Simulation summary

[HSE] LaAlS3 [Pna2_1]: calculated lowest direct bandgap = 3.49 eV, calculated Eg (with SOC) = 3.42 eV